DFT results

- ZrO2 in space group Pca2₁ (No. 29), biaxial strain -3% in the (001) film plane, domain-wall-free switching through Pbcm with oxygen anions penetrating the cation planes: GGA-PBEsol (remark: the same calculation in r2SCAN+rVV10 missed its lab check; real films switch at far lower fields) forward intrinsic coercive field (maximum-slope estimate from the switching path) 13.9 MV/cm, intrinsic switching field from the maximum slope of the energy path, backward 13.9 MV/cm
- gaseous CH2CNH, N2 bath gas at 100 Pa, reactant at 10 Pa: unimolecular rate theory on r2SCAN-D4//PBE0-D3(BJ) (remark: the same calculation in ωB97M-V missed its lab check on main-group rates; faster routes may be missing) log10 of an upper bound on the summed rates of all one-step unimolecular decomposition channels in s⁻¹ at 100 °C -25.5, log10 of an upper bound on the summed rates of all one-step unimolecular decomposition channels in s⁻¹ at 200 °C -17.2, log10 of an upper bound on the summed rates of all one-step unimolecular decomposition channels in s⁻¹ at 300 °C -11.9, log10 of an upper bound on the summed rates of all one-step unimolecular decomposition channels in s⁻¹ at 400 °C -8.2, temperature giving an upper bound of 0.01 s⁻¹ on the total first-order rate constant for one-step unimolecular decomposition 695 °C
- surface reaction Al(CH3CH(CH2)CH3)2(acac)(ads) → Al(CH3CH(CH2)CH3)(acac)(ads) + CH3CH(CH2)CH3(ads) on Al/Ni-terminated NiAl(110), acac: acetylacetonate: harmonic transition-state theory on r2SCAN+rVV10//rev-vdW-DF2 (remark: the same calculation in rev-vdW-DF2 missed its lab check on barriers) log₁₀ of the forward rate constant kf (s⁻¹) at 200 °C 5.2, log₁₀ of the forward rate constant kf (s⁻¹) at 300 °C 6.6, log₁₀ of the forward rate constant kf (s⁻¹) at 400 °C 7.7, log10(k_rev/s⁻¹) at 300 °C, per site at unit coverages 2.0, base-10 logarithm of the reactive sticking coefficient at 300 °C -2.1
- amorphous indium gallium zinc oxide with an atomic ratio of In:Ga:Zn = 3:1:2, In atom (bonded to 5 O at 2.08 to 2.29 Å), defect-free, melt-quenched sample 1: HSE06 on r2SCAN geometries (remark: such values missed their lab check, which had only other elements; a learned potential made the glass) QCC C_Q for In-115 261 MHz
- clean Ru(0001) surface, reaction [CH3O3S]* + Ru(tmm)(CO)3 → [CH3O3S]Ru(tmm)(CO)2* + CO (Ru(tmm)(CO)3 = tricarbonyl(trimethylenemethane)ruthenium) at a full inhibitor layer of methanesulfonic acid (bound by MeSO3H → CH3SO3* + ½ H2; 5.7 per nm²), less one molecule per cell,, 10 Pa gas pressure, 1.57 nm² cell: transition-state theory on optB88-vdW//r2SCAN+rVV10 (remark: not checked against measurements; with estimated vibrations) log₁₀ of the net reaction rate per surface site (s⁻¹) at 150 °C, side reactions ignored -8.1, log₁₀ of the net reaction rate per surface site (s⁻¹) at 250 °C, side reactions ignored -6.8, log₁₀ of the net reaction rate per surface site (s⁻¹) at 350 °C, side reactions ignored -5.9
- Mo3Si (Pm-3n), Si on Mo's site paired with interstitial Mo, lowest such form found: PBEsol + dilute-defect thermodynamics with r2SCAN vibrations (remark: not checked against measurements) log10 ceq (per lattice site) at 400 °C, stoichiometric composition -43.3, log10 ceq (per lattice site) at 400 °C, Mo-rich by 0.2 at.% -50.2, log10 ceq (per lattice site) at 400 °C, Si-rich by 0.2 at.% -36.4
- dissociation of adsorbed cyclo[C(CF3)CHC(CF3)OSiHO] into cyclo[C(CF3)CHC(CF3)OSiO]* and H* on Rh(111): RPBE//rev-vdW-DF2 (remark: not checked against measurements) ΔEr (each adsorbed species calculated separately) -0.09 eV
- tetragonal (P42/nmc) phase of ZrO2 doped with Dy on 18.8% of cation sites, with 4.69% of the O sites vacant for charge compensation, zero pressure, one Zr26Dy6O61 SQS: r²SCAN (remark: the same calculation in r2SCAN+rVV10 missed its lab check; the polar phase is strongly distorted; a more distorted form of the stress-free polar phase is lower; the tetragonal cell has distorted in this method; nearer to cubic than to tetragonal) total energy relative to the ferroelectric orthorhombic phase (Pca21) -66.3 meV per formula unit
- unsupported 6-cation-layer HfO2 (100) slab cleaved from the monoclinic P21/c phase, under -1.5% biaxial strain, clean surfaces: r2SCAN on r2SCAN+rVV10 geometries (remark: not checked against measurements) surface energy per unit area (mean of both faces, relative to the equally strained crystal) 2.01 J m⁻², total energy minus that of the strain-free bulk P21/c structure 580.7 meV per cation, excess energy of the equally strained parent bulk over the zero-strain bulk monoclinic polymorph (P21/c) 27.6 meV per cation, abs(E_vac(top face) − E_vac(bottom face)) 0.00 eV
- gas-phase reaction SiH3(NiPr2) + H2O → SiH2(NiPr2)(OH) + H2: transition-state theory on r2SCAN-D4//PBE0-D3(BJ) (remark: not checked against measurements; the barrier from the reactants' complex may be much higher) log10 of the pseudo-first-order rate constant in s⁻¹ at 100 Pa of co-reactant and 200 °C -11.5, log10 of the pseudo-first-order rate constant in s⁻¹ at 100 Pa of co-reactant and 300 °C -9.2, log10 of the pseudo-first-order rate constant in s⁻¹ at 100 Pa of co-reactant and 400 °C -7.6
- carbon (Fd-3m, no. 227), interstitial iron, defect charge -2, concentration 1e20 cm⁻³, carrier-phonon scattering not included: PBEsol (partly with r2SCAN force constants) + T-matrix and Boltzmann transport (remark: the same calculation in r2SCAN missed its lab check on dopants that give free carriers; from a small supercell, whose images affect the defect strongly) average phonon-defect scattering rate at 4 THz 2.6 ns⁻¹, average phonon-defect scattering rate at 6 THz 25 ns⁻¹, average phonon-defect scattering rate at 8 THz 380 ns⁻¹, average phonon-defect scattering rate at 12 THz 240 ns⁻¹, average phonon-defect scattering rate at 16 THz 240 ns⁻¹, average phonon-defect scattering rate at 24 THz 220 ns⁻¹
- gas-phase dissociative ionization e⁻ + Ge(OH)(OtBu) → Ge(OH) + OtBu⁺ (rearranged) + 2 e⁻: PBE0-D3(BJ)//ωB97X-D3(BJ) (remark: not checked against measurements) thermochemical reaction threshold ΔE(0 K) 9.78 eV
- additional calcium atom in the amorphous Si3N4 matrix, charge state +2, averaged over the lowest-energy site in each cell: r²SCAN (remark: a learned potential made the glass; the guest binds to a flaw of the glass in some cells) QTAIM charge of Ca 1.56 e, total magnetisation 0 Bohr magnetons
- the aqueous cleavage of the Ge-O bond of Ge(OH)3-OSiH3 (a cluster model of SiGe's oxide) by acid hydrolysis with H3O⁺, 3 further explicit waters, etchant at 1 mol/L, associative path: LC-ωPBE-D3(BJ)/SMD//B3LYP-D4 (remark: this method missed its lab check; in ωB97M-V/SMD it lies below a neighboring minimum, so is no barrier from that side; probably too high, as the hydronium must stay beside the bond) relative Gibbs energy of TS2 (hydrogen transfer, 25 °C, separated reactants as zero) 56.6 kJ mol⁻¹
- wurtzite GaN (P63mc), Fe on Ga's site next to Si on Ga's site, charge +1, C1 symmetry, local vibrational mode: the 4th highest of 7, mainly a stretch of N-Si: r²SCAN (remark: may lie within the host's longitudinal optical band) harmonic wavenumber 762 cm⁻¹, harmonic vibrational frequency with silicon-30 substituted for the defect's silicon-28 atom 758 cm⁻¹
- amorphous WO3 with 4.1 OH per nm² (a model of tungsten's native oxide), HfCl4 adsorbed on a full inhibitor layer of (dimethylamino)trimethylsilane (bound by SiMe3(NMe2) + H* → SiC3H9* + C2H7N; 2.7 per nm²), less one molecule per cell,, 1.46 nm² cell: rev-vdW-DF2//r2SCAN+rVV10 (remark: not checked against measurements; one patch of a glass that a learned potential made) adsorption energy for molecular (undissociated) adsorption, negative if favorable -0.94 eV